Calculated properties

formula	symmetry	method	remark	result
Sr2MgAg	#123	DFT (r2SCAN)	doubtful	mean Fermi velocity 4.126 10⁵ m/s
ScVFe2	#123	r²SCAN-L	doubtful	mean Fermi velocity 1.805 10⁵ m/s
Zr2MnRh	P4/mmm	DFT (r2SCAN)	-	mean Fermi velocity 3.389 10⁵ m/s; shear modulus (Hill average) 70.73 GPa; Young's modulus (Hill average) 186.4 GPa; elastic constant C11 301.6 GPa; elastic constant C12 103.6 GPa; elastic constant C13 104.2 GPa
L12 Fe3Ni	-	DFT (PBEsol)	doubtful	mean Fermi velocity 2.428 10⁵ m/s
AsP	P2/m	PBEsol+D3(BJ)	doubtful	mean Fermi velocity 4.906 10⁵ m/s
BaSr2Zn	#99	DFT (r2SCAN)	doubtful	mean Fermi velocity 2.943 10⁵ m/s
Au2AgAl	#123	LDA (VWN)	doubtful	mean Fermi velocity 9.715 10⁵ m/s
L12 AgCu3	#221	rev-vdW-DF2	doubtful	mean Fermi velocity 8.598 10⁵ m/s
HfTiPdCu	#99	DFT (PBEsol)	doubtful	mean Fermi velocity 3.766 10⁵ m/s
LuLaO2	#166	SG4	doubtful	mean Fermi velocity 4.464 10⁵ m/s
BaSrPtZn	R3m	r²SCAN+SOC	doubtful	mean Fermi velocity 3.375 10⁵ m/s
Ba2SrPd	#71	LDA (VWN)	doubtful	mean Fermi velocity 2.882 10⁵ m/s
CsCl-type CaPd	-	vdW-DF-cx	doubtful	mean Fermi velocity 6.469 10⁵ m/s
NbVMn2	#123	DFT (PBEsol)	doubtful	mean Fermi velocity 3.898 10⁵ m/s
HgBi2	#164	HISS+SOC	doubtful	mean Fermi velocity 5.268 10⁵ m/s
Co2ZnSi	#225	DFT (LDA)	-	mean Fermi velocity 2.682 10⁵ m/s
MgZr2Ti	#123	hybrid DFT (HSE06)	doubtful	mean Fermi velocity 3.208 10⁵ m/s
Mg2InN	R-3m	hybrid DFT (HSE06)	doubtful	mean Fermi velocity 8.042 10⁵ m/s
ScRu2Bi	#225	DFT (r2SCAN)	doubtful	mean Fermi velocity 2.549 10⁵ m/s
LaYAgCu	#99	HISS	doubtful	mean Fermi velocity 5.347 10⁵ m/s
Ca2PtAu	#123	r²SCAN+SOC	-	mean Fermi velocity 6.504 10⁵ m/s
Nb2RhCo	#123	r²SCAN+rVV10	doubtful	mean Fermi velocity 4.066 10⁵ m/s
Ca2NiCu	R3m	WC	doubtful	mean Fermi velocity 4.060 10⁵ m/s
Hf2ZnIn	P4/mmm	DFT (PBEsol)	doubtful	mean Fermi velocity 3.019 10⁵ m/s
Mg2PdBi	P4/mmm	DFT (PBEsol)	doubtful	mean Fermi velocity 8.177 10⁵ m/s
Mg3Ga	#187	hybrid DFT (HSE06)	doubtful	mean Fermi velocity 9.913 10⁵ m/s
SnGe	#12	PBEsol+SOC	doubtful	mean Fermi velocity 8.597 10⁵ m/s
Ba2SrCa	#216	DFT (LDA)	doubtful	mean Fermi velocity 1.840 10⁵ m/s
AuSnBi	F-43m	DFT (PBEsol)	-	mean Fermi velocity 7.645 10⁵ m/s
IrCu3	#166	hybrid DFT (HSE06)	doubtful	mean Fermi velocity 7.082 10⁵ m/s
Zr2PdGa	P4/mmm	DFT (r2SCAN)	doubtful	mean Fermi velocity 4.003 10⁵ m/s
LaYPdCu	#216	DFT (PBEsol)	doubtful	mean Fermi velocity 3.705 10⁵ m/s